r2SCAN run on Pu2C3-type dilanthanum tricarbide (110) surface finished: surface energy per unit area = 0.8 J/m²
r2SCAN run on ZrTaIr2GeSb (space group P-4m2), (001) surface (remark: may be polar) finished: surface energy per unit area = 2.1 J/m²
r2SCAN+rVV10 run on Na6Ba2SrTe6 (space group #148) finished: enthalpy of formation = -1.5 eV/atom
r2SCAN+rVV10 run on ordered BeHf0.5Zr0.5Te (space group #164) finished: mean atomic volume = 18 Å3/atom
r2SCAN run on Hf6NTe2 (space group #4) finished: enthalpy of formation = -0.8 eV/atom
HSE06 run on In11Ga12Ge2P23 (space group #156) finished: theoretical electronic band gap = 0.1 eV
HSE06 run on Ca2PbSnSi2O10 (space group #14) finished: theoretical electronic band gap = 4.1 eV
r2SCAN+rVV10 run on Ba7Bi2Te4 (space group P1), (1-10) surface (remark: may be polar) finished: surface energy per unit area = 0.6 J/m²